Relaxed structures from a DFT study of these cases:
- solid Fe(C11H16N)2 (C11H16N has SMILES c1cc[c-](CN2CCCCC2)c1); molecular crystal
- gaseous Fe(C11H16N)2 (C11H16N has SMILES c1cc[c-](CN2CCCCC2)c1)

They can include metastable forms, forms that only their symmetry keeps from distorting, and reference structures, such as a clean host or a free molecule. Many lattices were held, and may come from another functional.

The crystal (Fe(C11H16N)2), relaxed in rev-vdW-DF2 with the lattice free:
{"group": "P2_1/c", "cell": {"a": 9.026, "b": 11.317, "c": 9.613, "beta": 104.15}, "sites": [["C", "4e", 0.0808, 0.5188, 0.2192], ["C", "4e", 0.0842, 0.6438, 0.2797], ["C", "4e", 0.1403, 0.072, 0.8378], ["C", "4e", 0.2485, 0.7016, 0.9063], ["C", "4e", 0.2867, 0.593, 0.4851], ["C", "4e", 0.2951, 0.0331, 0.931], ["C", "4e", 0.3319, 0.124, 0.4866], ["C", "4e", 0.3716, 0.1119, 0.3516], ["C", "4e", 0.4094, 0.6661, 0.9771], ["C", "4e", 0.4669, 0.1569, 0.5923], ["C", "4e", 0.469, 0.6383, 0.1262], ["Fe", "2d", 0.5, 0, 0.5], ["H", "4e", 0.0015, 0.1519, 0.1534], ["H", "4e", 0.0365, 0.5031, 0.841], ["H", "4e", 0.051, 0.7085, 0.1917], ["H", "4e", 0.0577, 0.0805, 0.9058], ["H", "4e", 0.1498, 0.1601, 0.7915], ["H", "4e", 0.1537, 0.5175, 0.1422], ["H", "4e", 0.1727, 0.6809, 0.9794], ["H", "4e", 0.206, 0.6495, 0.8074], ["H", "4e", 0.2061, 0.5969, 0.5574], ["H", "4e", 0.2194, 0.1091, 0.5059], ["H", "4e", 0.2946, 0.085, 0.2506], ["H", "4e", 0.3349, 0.0943, 0.0218], ["H", "4e", 0.3809, 0.0352, 0.8664], ["H", "4e", 0.3991, 0.6223, 0.5487], ["H", "4e", 0.4022, 0.6369, 0.2071], ["H", "4e", 0.475, 0.1716, 0.7058], ["N", "4e", 0.2372, 0.6737, 0.3639]]}

A free molecule (22 C, 1 Fe, 32 H and 2 N atoms), relaxed in rev-vdW-DF2:
57
pbc="F F F"
H -3.355 -1.829 4.418
H -4.375 -1.258 3.067
H -1.149 -3.721 2.136
H -1.408 -3.306 3.855
H 3.355 1.829 -4.418
H 4.375 1.258 -3.067
H 1.149 3.721 -2.136
H 1.408 3.306 -3.855
H -2.649 -0.417 1.918
H -1.391 -0.892 3.092
H 2.649 0.417 -1.918
H 1.391 0.892 -3.092
H -5.488 -3.077 4.388
H -5.241 -3.541 2.689
H -3.194 -5.099 2.101
H -2.132 -5.632 3.423
H 5.488 3.077 -4.388
H 5.241 3.541 -2.689
H 3.194 5.099 -2.101
H 2.132 5.632 -3.423
H -3.488 -4.373 5.075
H -4.565 -5.439 4.155
H 3.488 4.373 -5.075
H 4.565 5.439 -4.155
H 2.048 -1.886 -0.38
H -0.006 -1.81 -2.152
H -2.048 1.886 0.38
H 0.006 1.81 2.152
H 1.014 -1.548 2.109
H -2.303 -1.435 -0.749
H -1.014 1.548 -2.109
H 2.303 1.435 0.749
N -2.752 -2.42 2.46
N 2.752 2.42 -2.46
C -3.801 -2.125 3.433
C -1.93 -3.55 2.893
C 3.801 2.125 -3.433
C 1.93 3.55 -2.893
C -1.947 -1.228 2.181
C 1.947 1.228 -2.181
C -4.719 -3.327 3.638
C -2.776 -4.806 3.08
C 4.719 3.327 -3.638
C 2.776 4.806 -3.08
C -3.914 -4.554 4.071
C 3.914 4.554 -4.071
C 0.994 -1.772 -0.134
C -0.092 -1.733 -1.07
C -0.994 1.772 0.134
C 0.092 1.733 1.07
C 0.45 -1.594 1.178
C -1.302 -1.53 -0.332
C -0.45 1.594 -1.178
C 1.302 1.53 0.332
C -0.973 -1.438 1.062
C 0.973 1.438 -1.062
Fe 0 0 0

A free molecule (22 C, 1 Fe, 32 H and 2 N atoms), relaxed in rev-vdW-DF2:
57
pbc="F F F"
H 3.256 -1.09 0.94
H 1.495 -1.31 1.143
H 2.873 0.321 -2.434
H 4.068 -0.117 -1.183
H -3.777 -0.971 1.657
H -3.134 0.657 2.008
H -0.561 -2.19 0.384
H -2.254 -2.666 0.698
H 1.082 0.793 0.709
H 2.706 1.369 0.261
H -2.932 -0.525 -0.63
H -1.164 -0.484 -0.844
H 2.677 -3.483 0.701
H 1.481 -3.108 -0.562
H 2.35 -2.065 -2.84
H 4.097 -1.786 -3.019
H -3.436 -0.69 4.099
H -1.735 -0.238 3.845
H -0.103 -2.056 2.816
H -0.772 -3.655 2.414
H 4.52 -2.67 -0.744
H 3.584 -3.874 -1.65
H -3.017 -2.96 3.201
H -1.845 -2.642 4.493
H 0.374 4.817 -2.553
H -0.549 2.681 -3.953
H -1.377 4.536 0.804
H -2.841 4.427 -1.48
H 1.705 3.878 -0.383
H 0.207 0.429 -2.626
H -0.849 1.98 1.575
H -3.223 1.813 -2.1
N 2.027 -0.428 -0.672
N -1.741 -0.643 1.14
C 2.313 -1.373 0.406
C 3.105 -0.429 -1.663
C -2.88 -0.414 2.031
C -1.396 -2.063 1.093
C 1.771 0.909 -0.145
C -1.982 -0.117 -0.201
C 2.45 -2.795 -0.132
C 3.273 -1.811 -2.287
C -2.559 -0.862 3.454
C -1.015 -2.581 2.478
C 3.535 -2.865 -1.209
C -2.147 -2.336 3.478
C 0.529 3.77 -2.302
C 0.043 2.643 -3.041
C -1.717 3.632 0.303
C -2.489 3.575 -0.903
C 1.232 3.273 -1.155
C 0.438 1.454 -2.343
C -1.436 2.287 0.711
C -2.691 2.194 -1.23
C 1.177 1.838 -1.174
C -2.038 1.39 -0.235
Fe -0.702 2.631 -1.148
